| Formula | Symmetry | Theory | ΔH_f [eV per atom] |
|---|---|---|---|
| orthorhombic CaGa₄Al₂ | Cmcm, no. 63 | r²SCAN | -0.3 |
| orthorhombic CsAgHgS₂ | Cmme, no. 67 | r2SCAN+rVV10 | -0.6 |
| Rb2SnBr2F4 | I4/mmm | r2SCAN+rVV10 | -2.4 |
| trigonal KTcF₆ | P312, no. 149 | r²SCAN | -2.6 |
| Rb2CaGeBr6 | Fm-3m | r2SCAN+rVV10 | -1.6 |
| La3O3Se | R-3 | r²SCAN | -3.3 |
| triclinic C₁₄H₁₄Fe₂O₈Se | P1̄, no. 2 | r2SCAN+rVV10 | -0.4 |
| cubic NaBaCrH₆ | F4̄3m, no. 216 | r²SCAN | -0.4 |
| tetragonal Fe₁₅GaGe₄ | P4/mmm, no. 123 | r²SCAN | -0.1 |
| Hf4RhIr2 | R-3m | r²SCAN | -0.9 |
| orthorhombic GaCr₂V₂Se₈ | Imm2, no. 44 | r²SCAN | -0.9 |
| Au2Be | I4/mmm | r²SCAN | -0.1 |
| orthorhombic TaRu₂ | Pnma, no. 62 | r²SCAN | -0.3 |
| orthorhombic RbNaGeO₃ | Pna2₁, no. 33 | r²SCAN | -1.9 |
| monoclinic CaTiF₆ | C2/m, no. 12 | r²SCAN | -3.9 |
| tetragonal Mn₃Si₄ | I4/mmm, no. 139 | r²SCAN | -0.2 |
| monoclinic W₅Mo₇ | P2/m, no. 10 | r²SCAN | 0.0 |
| orthorhombic La₁₁In₉Al₄ | Cmmm, no. 65 | r²SCAN | -0.6 |
| tetragonal Sc₅CoAu₄ | P4/mmm, no. 123 | r²SCAN | -0.7 |
| Sr3NiNb2O9 | P-3m1 | r2SCAN+U | -3.0 |
| In2PaVO8 | Cmmm | r²SCAN | -2.6 |
| monoclinic Au₂SnTe₃ | C2/m, no. 12 | r2SCAN+rVV10 | 0.0 |
| monoclinic YPdSi₃ | P2/m, no. 10 | r²SCAN | -0.7 |
| Sc2FeCo2 | Immm | r²SCAN | -0.2 |
| tetragonal YSc₂Pd₂ | P4/mbm, no. 127 | r²SCAN | -0.7 |
| trigonal Li₃Ag₄Zn₂ | P3̄m1, no. 164 | r²SCAN | -0.2 |
| monoclinic FrCdSbTe₃ | P2₁/m, no. 11 | r2SCAN+rVV10 | -0.6 |
| cubic ZrV₄Mo | F4̄3m, no. 216 | r²SCAN | 0.0 |
| hexagonal Hf₃Ni₂PtZn₃ | P6̄2m, no. 189 | r²SCAN | -0.6 |
| trigonal NaBaAgH₄ | P3m1, no. 156 | r²SCAN | -0.3 |
| triclinic Cs₂As₂Te₅ | P1̄, no. 2 | r2SCAN+rVV10 | -0.4 |
| rhombohedral BaPdZnIn | R3m, no. 160 | r²SCAN | -0.5 |